Computed values

gas-phase reaction CF2Cl2 → CF2Cl + Cl by PBE0-D3(BJ) -> interatomic distance from carbon to the chlorine atom of the leaving ligand in the reactant 1.758 Å, overall Wiberg-Mayer bond order between the leaving ligand and the rest of the complex 1.00, relaxed stretching force constant of the bond being broken 296 N/m, Bader charge of the leaving ligand in the reactant -0.14 e, unrelaxed electronic dissociation energy 348 kJ/mol